DFT results

Within HSE06, monoclinic Na2Al2Te3S (space group C2, monoclinic) is found to have a theoretical band gap E_g of 3.2 eV.

Within r2SCAN, hexagonal Os7B3 (space group P63mc, hexagonal) is found to have a rigidity modulus of 109 GPa and a modulus of elasticity of 298 GPa.

Lu2GeI2 (space group R-3m) was studied in r2SCAN, where its V/N equals 32 A^3/atom.

Within r2SCAN, trigonal MoAlSi (space group P3212, trigonal) is found to have a r2SCAN electron-phonon resistivity at room temperature in the lowest-resistivity direction of 28.45 μΩ·cm, a resistivity anisotropy ρ_max/ρ_min (r2SCAN) of 2.45, a phonon-limited resistivity at 77 K from the Ziman formula (r2SCAN) of 4.32 μΩ·cm, a phonon-limited temperature coefficient of resistivity α (r2SCAN, 300 K) of 0.404 % per K, a r2SCAN Drude scattering time τ at room temperature of 11.5 fs and a ħω_p (r²SCAN) of 3.00 eV.

NiTaO4 (space group I41md) was studied in Boltzmann equation in r²SCAN+U (remark: without scattering by spins), where its lattice thermal conductivity anisotropy κ_max/κ_min at room temperature (r2SCAN+U, BTE) equals 1.30, its lattice thermal conductivity along the least conductive direction at room temperature (BTE, r2SCAN+U) equals 7.71 W/mK and its r2SCAN+U direction-averaged lattice thermal conductivity κ_L at room temperature equals 8.50 W/mK.

monoclinic Hf3SnO8 (space group P2, monoclinic) was studied in r²SCAN+rVV10, where its V/N equals 12 A^3/atom.

Within G0W0 from r²SCAN, with spin-orbit coupling where it matters, averaged at 300 K, over all directions, LiNbO3-type lithium tantalate is found to have a mean G₀W₀ electron effective mass of 1.53 m₀.

orthorhombic Sc3Zn2Al (space group Cmmm, orthorhombic) was studied in r²SCAN, with independent particles, where its film k at 193 nm equals 2.78 and its film refractive index at 193 nm equals 1.48.

monoclinic Cd2As3I (space group C2/c, monoclinic) was studied in r2SCAN, where its κ_ph,a (300 K, r2SCAN BTE) equals 1.60 W/mK, its b-axis κ_l at room temperature obtained by solving the BTE with the r²SCAN functional equals 1.47 W/mK, its phonon thermal conductivity along the c axis at room temperature from r2SCAN Boltzmann transport calculations equals 1.54 W/mK, its mean free path above which phonons carry half of the heat at room temperature (Boltzmann transport, r²SCAN) equals 57.0 nm, its r2SCAN-BTE orientationally averaged lattice thermal conductivity at room temperature in the isotopically pure limit equals 1.51 W/mK and its relative weight of four-phonon processes in the scattering of heat-conducting phonons at room temperature (r2SCAN Boltzmann transport) equals 16.2 %.

Within r2SCAN, orthorhombic CdAlSbTe (space group Pmn21, orthorhombic) is found to have an enthalpy of formation of -0.4 eV/atom.

Within r²SCAN, from the optical spectrum, B2 CoGa (space group Pm-3m) is found to have a free-carrier plasma frequency ω_p of 4.63 eV.

Within r2SCAN, the (110) face of monoclinic Fe8Co3 (space group C2/m, monoclinic) is found to have a work function φ of 4.1 eV.

Within r²SCANh, ZnInGaSe4 (space group I-4) (remark: without LO-TO splitting) is found to have a highest phonon wavenumber at q = 0 (without LO–TO splitting) of 250 cm⁻¹.

V4O7 (space group P-1) was studied in harmonic phonons in HSE06 (with PBEsol+U's Born charges), where its average phonon frequency (HSE06) equals 405 cm⁻¹, its zero-point vibrational energy calculated with HSE06 equals 75.3 meV/atom, its wavenumber of the softest cell-doubling phonon with the HSE06 hybrid functional (negative when imaginary) equals 107 cm⁻¹, its HSE06 maximum phonon frequency ω_max equals 861 cm⁻¹, its 1D u_rms (O, 0 K, HSE06) equals 0.0521 Å and its average O force constant calculated with the HSE06 hybrid functional equals 225 N/m.

orthorhombic Tb2FeCo2 (space group Immm, orthorhombic) was studied in r²SCAN+DMFT at 600 K with a fixed double counting (remark: 4f levels left out), where its light transmittance τ_v (metal film, thickness 10 nm, DMFT) equals 19 %, its band gap in the paramagnetic state (DMFT optics) equals 0.0 eV, its ratio of DMFT to DFT optical spectral weight up to 0.5 eV equals 94 %, its DMFT-calculated linear absorption coefficient for 5000 nm light equals 28.1 per μm, its DMFT-calculated reflectivity R at λ = 5000 nm equals 84 % and its α_sol (flat surface, DMFT) equals 36.6 %.

tetragonal CaAlGeH (space group P4/nmm, tetragonal) was studied in r2SCAN, where its compression modulus equals 51 GPa.